compound & case & method & remark & ionization energy [eV] \\
\hline
Mo$_{2}$SeTe$_{3}$ & nanosheet, in-plane uniaxial ε = +0.5%, ⊥ shortest lattice translation & optB88-vdW & doubtful & 5.06 \\
Hf$_{4}$P$_{2}$Se$_{3}$SCl$_{2}$ & nanosheet & r²SCAN & doubtful & 5.49 \\